Calculated properties

[r²SCAN] hexagonal NiZn2 intermetallic (P63/mmc): formation energy = -0.14 eV per atom
[r²SCAN] cubic CoIr3Ga2Al2 intermetallic (Pn-3m): formation energy = -0.64 eV per atom
[r2SCANh] hexagonal Li2Ba2AgAsTe2 (P63/mmc): formation energy = -1.36 eV per atom
[r²SCAN] monoclinic Ba2Be2ZrO6 (barium beryllium zirconium oxide) (C2/m): formation energy = -3.21 eV per atom
[r2SCAN+D4] C32H34BO4N (P1): formation energy = -0.12 eV per atom
[r²SCAN] orthorhombic AcAl3 intermetallic (Cmcm): formation energy = -0.42 eV per atom
[r2SCAN+rVV10] trigonal RbYHf2O6 (rubidium yttrium hafnium oxide) (P-31m): formation energy = -3.40 eV per atom
[r2SCAN+rVV10] triclinic CsSe3S3 (P-1): formation energy = -0.36 eV per atom
[r²SCAN] CsAlO2 (Fd-3m): formation energy = -2.77 eV per atom
[r²SCAN] La2(CN2)3 (C2/m): formation energy = -0.92 eV per atom; vs observed: La2(CN2)3 (phase not stated): formation enthalpy = -229 kcal/mol (298 K)
[r2SCAN+rVV10] hexagonal silicon pyrophosphate (P63/m): formation energy = -2.54 eV per atom
[r²SCAN] hexagonal VReSi4 (vanadium rhenium silicide) (P6422): formation energy = -0.40 eV per atom
[r²SCAN] trigonal Ti21WMo6N30 (titanium tungsten molybdenum nitride) (P-31m): formation energy = -1.52 eV per atom
[r²SCAN] tetragonal SrRuGe3 (strontium ruthenium germanide) (I4mm): formation energy = -0.42 eV per atom
[GGA-PBEsol] monoclinic GeTa2O6 (C2/c): formation energy = -2.52 eV per atom
[r²SCAN] monoclinic Zr13N15 (zirconium nitride) (C2/m): formation energy = -1.88 eV per atom
[r2SCANh] orthorhombic In12Ga11Sn2P23 (indium gallium tin phosphide) (Pmm2): formation energy = -0.39 eV per atom
[r²SCAN] tetragonal CuNi4Co4Ga3O16 (P-4m2): formation energy = -1.46 eV per atom
[GGA-PBEsol] HfGe2O6 (P-31m): formation energy = -2.33 eV per atom
[r²SCAN] Re5Pd2 (R-3m): formation energy = 0.00 eV per atom
[r²SCAN] hexagonal Ce2CuGa3 intermetallic (P6/mmm): formation energy = -0.58 eV per atom
[r²SCAN] triclinic Y8O10(O2)F2 (P-1): formation energy = -3.73 eV per atom
[r2SCAN+rVV10] trigonal CoGaS3 (cobalt gallium sulfide) (P321): formation energy = -0.58 eV per atom
[r²SCAN] CaIrAl2 (Cmcm): formation energy = -0.77 eV per atom
[HSE] tetragonal Cu3Al3Si5P8Se4 (I-4): formation energy = -0.47 eV per atom
[r²SCAN] tetragonal V4Re intermetallic (I4/m): formation energy = -0.25 eV per atom
[r²SCAN] orthorhombic Re3Co intermetallic (Pmmn): formation energy = 0.00 eV per atom
[r2SCAN+U] triclinic Ca7BeMn8Te8O48 (P1): formation energy = -2.00 eV per atom
[r²SCAN] monoclinic Sc6N5 (scandium nitride) (C2/m): formation energy = -2.00 eV per atom
[HSE] HgCdTi2O6 (R3): formation energy = -2.18 eV per atom
[r²SCAN] tetragonal TiNi14Si (titanium nickel silicide) (P4/mmm): formation energy = -0.18 eV per atom
[r²SCAN] Ni3Ge2 (P63/mcm): formation energy = -0.22 eV per atom